Simulation summary

Task: estimate the ωB97M-V/SMD//B3LYP-D4 result for the aqueous cleavage of the Si-N bond of Si(OSi(OH)3)(OH)2-NHSiH3 (a cluster model of nitride with silica on it) by OH⁻ (3 additional explicit H₂O, etchant at 1 mol L⁻¹, associative reaction path) (remark: this method missed its lab check; in ωB97M-V/SMD it lies below a neighboring minimum, so is no barrier from that side).
Answer: TS3 free energy vs. free reactants (Si-N bond rupture, 25 °C) -1.4 kJ mol⁻¹

Q: What does rev-vdW-DF2 give for an ordered monolayer of the amine C6H7N (R-NH2 → RNH2*, R = phenyl) on bare TiN(100) surface (2-molecule cell, 3.2 molecules/nm²) (remark: this kind of calculation missed its lab check)?
A: The molecular layer thickness, taken as the vertical distance from the uncoated surface's top atom to the layer's top atom, H not counted is 4.7 Å.

Q: What does HSE06 hybrid DFT give for O-site P in beta-gallium oxide (charge 0, spin 1/2, on the O site with 3 Ga at a mean 1.91 Å, about Cs symmetry, nucleus: O with 3 Ga at 1.85 to 1.95 Å, 2.83 Å from the atom with the most spin, mean of 2 alike) (remark: this charge is never the stable one)?
A: The ¹⁷O HFC principal value A$_{ii}$ (lowest in magnitude) is -25.8 MHz, the ¹⁷O principal hyperfine coupling constant (middle by magnitude) is -26.4 MHz, the largest-magnitude principal value of the ¹⁷O hyperfine tensor is -52.1 MHz and the core-polarisation term of the isotropic ¹⁷O HFCC is 6.65 MHz.

Task: estimate the r²SCAN on HSE06 geometries result for interstitial Au in diamond cubic Si in Fd-3m (charge 0, spin 1/2, about Td symmetry, nucleus: Si with 4 Si at 2.34 to 2.35 Å, 4.83 Å from the atom with the most spin, mean of 4 alike) (remark: this charge is never the stable one; probably depends on the cell's size; the isotropic part lacks core polarization).
Answer: ²⁹Si isotropic hf coupling (A$_{xx}$ + A$_{yy}$ + A$_{zz}$)/3 -68.0 MHz and anisotropic ²⁹Si hyperfine constant b (A∥ = a + 2b) -3.84 MHz